Q: What does a collision-limit estimate on PBE0-D3(BJ) with Lindemann falloff give for the gas-phase reaction CH3CH2NH2 → C2H5 + NH2 (remark: not checked against measurements)?
A: The log10 of the upper-bound rate coefficient in s⁻¹ (300 °C, 100 Pa N2 buffer gas) is -12.6.

Q: What does a collision-limit estimate on PBE0-D3(BJ) with Lindemann falloff give for the gas-phase reaction CH2CCHNH2 → CH2CCH + NH2 (remark: not checked against measurements)?
A: The log10 of the upper-bound rate coefficient in s⁻¹ (300 °C, 100 Pa N2 buffer gas) is -11.6.

Q: What does a collision-limit estimate on CCSD(T)//PBE0-D3(BJ) with Lindemann falloff give for the gas-phase reaction Al(CH3)Br2 → Al(CH3)Br + Br (remark: not checked against measurements)?
A: The log10 of the upper-bound rate coefficient in s⁻¹ (300 °C, 100 Pa N2 buffer gas) is -22.1.

Task: estimate the result of a collision-limit estimate on CCSD(T)//PBE0-D3(BJ) with Lindemann falloff for the gas-phase reaction CH2CCHCHCHCCH → CHCCHCHCHCCH + H (remark: not checked against measurements).
Answer: log10 of the upper-bound rate coefficient in s⁻¹ (300 °C, 100 Pa N2 buffer gas) -14.4